DFT results

Task: estimate the DFT-PBE result for Na2LuAgI6 (Fm-3m) (remark: doubtful: it includes the strain energy of another functional's geometry).
Answer: formation enthalpy -1.03 eV atom⁻¹

Task: estimate the DFT-r2SCAN result for Au3Sb (P-6m2) (remark: doubtful: it includes the strain energy of another functional's geometry).
Answer: formation enthalpy 0.19 eV atom⁻¹

Q: What does PET-OMAD-S (machine-learned potential) give for Ag3Cu3Sn2 (Pm)?
A: The formation enthalpy is 0.02 eV atom⁻¹.

Q: What does PBE+D3(BJ) give for Zn2AsBr (R3m)?
A: The formation enthalpy is -0.35 eV atom⁻¹.

Q: What does DFT-PBE give for Ru3MnO8 (C2/m)?
A: The formation enthalpy is -1.18 eV atom⁻¹.

Q: What does PET-OMat-S (machine-learned potential) give for AgCuNiSn (Pmm2)?
A: The formation enthalpy is 0.02 eV atom⁻¹.

Q: What does PET-OMat-S (machine-learned potential) give for RuCoNiSi6 (P3m1)?
A: The formation enthalpy is -0.37 eV atom⁻¹.

Q: What does DFT-r2SCAN give for AlBNP (Pmm2) (remark: doubtful: it includes the strain energy of another functional's geometry)?
A: The formation enthalpy is -0.43 eV atom⁻¹.

Q: What does DFT (LDA) give for AlBNSb (P-6m2)?
A: The formation enthalpy is 0.25 eV atom⁻¹.

Task: estimate the DFT-PBE result for Pb4HgSeTe4 (R3m).
Answer: formation enthalpy -0.33 eV atom⁻¹

Q: What does DFT-PBEsol give for Zn2SeTe (Pm) (Pm order with 44% unlike pairs)?
A: The formation enthalpy is -0.51 eV atom⁻¹.

Q: What does DFT-PBE give for Si3P4 (I-43d)?
A: The formation enthalpy is 0.04 eV atom⁻¹.

Q: What does DFT (LDA) give for GeSc2Te4 (Cmme)?
A: The formation enthalpy is -0.82 eV atom⁻¹.

Q: What does DFT (LDA) give for Ni3PdGeSi3 (Pm)?
A: The formation enthalpy is -0.54 eV atom⁻¹.

Q: What does SevenNet-0 (machine-learned potential) give for La3Ge2N3O4 (I-4m2)?
A: The formation enthalpy is -1.84 eV atom⁻¹.

Q: What does DFT-PBEsol give for Fe6CoPt (P4/mmm)?
A: The formation enthalpy is -0.03 eV atom⁻¹.

Q: What does DFT-PBEsol give for SnGe2SiO8 (C2/m) (remark: doubtful: it includes the strain energy of another functional's geometry)?
A: The formation enthalpy is -1.98 eV atom⁻¹.

Q: What does DFT-PBE give for LaScBi2O6 (R3)?
A: The formation enthalpy is -2.31 eV atom⁻¹.

Q: What does DFT-PBEsol give for Ba6TiSiO10 (I-42m)?
A: The formation enthalpy is -2.96 eV atom⁻¹.

Task: estimate the DFT-PBE result for CsTiOSe (Pmm2) (remark: doubtful: it includes the strain energy of another functional's geometry).
Answer: formation enthalpy -1.46 eV atom⁻¹

Task: estimate the DFT-PBE result for LuFe4Ga2 (P42/mnm).
Answer: formation enthalpy -0.18 eV atom⁻¹

Task: estimate the DFT-PBEsol result for Fe2TeSe (R-3m) (remark: doubtful).
Answer: formation enthalpy 0.16 eV atom⁻¹

Task: estimate the PBE+D3(BJ) result for Mo4S3Se2Te3 (P3m1).
Answer: formation enthalpy -0.62 eV atom⁻¹

Q: What does DFT-r2SCAN give for HfTiNbN3 (P3m1) (remark: doubtful: it includes the strain energy of another functional's geometry)?
A: The formation enthalpy is -1.71 eV atom⁻¹.